DFT results

- rutile MoO₂ (110) (P4₂/mnm, No. 136), 6.5 Å film: DFT (PBEsol) (remark: doubtful) electron work function 4.18 eV [experimental value: MoO2 (P21/c): work function = 5.9 eV (photoemission spectroscopy)]
- SrLa₄Pt₄, (100)-oriented slab, about 10 Å thick (on the ordered crystal's own axes): rVV10 electron work function 3.34 eV
- ZrPd₂Zn₂, (100)-oriented slab, about 11 Å thick (on the ordered crystal's own axes), with Au for the outermost Pd: DFT (r2SCAN) electron work function 4.60 eV
- Pt₅PdGe₂Si (010) (Amm2, No. 38), 17.1 Å film: hybrid DFT (HSE06) electron work function 4.95 eV
- PdBiAs (001) (P2₁3, No. 198), 12.7 Å film: DFT (PBEsol) electron work function 4.37 eV
- SnAsTe₃, isolated sheet: DFT (LDA) electron work function 5.14 eV
- AuAl (Pnma), (010) surface, 3.5 Å film: DFT (PBEsol) electron work function 4.41 eV
- Ti2Ru3Ga (P4/mmm), (101) surface, 11.5 Å film: HSE12s electron work function 3.74 eV